compound	space group	case	theory	result
PdCoPt3Ni3 intermetallic	P-4m2, no. 115	copper at the platinum position (next to 4 Ni, 4 Pd and 4 Pt), 16.7% Cu substitution	GGA-PBEsol	density of electronic states g(E) within roughly 0.4 eV on either side of the Fermi level 1.276 states/eV per atom; electron spin polarization in an energy window around EF -44.57 %; net μ_spin per cell 9.508 Bohr magnetons; highest spin moment of any atom 1.883 Bohr magnetons
TiRuNiAl intermetallic	P4mm, no. 99	-	RPBE	density of electronic states g(E) within roughly 0.4 eV on either side of the Fermi level 0.454 states/eV per atom